First-principles data

Ta diffusion along the Σ7 (321)[-111] symmetric tilt grain boundary in fcc Rh by r²SCAN (remark: this method missed its lab check) => segregation energy from its most stable site in bulk Rh (negative if bound) -0.06 eV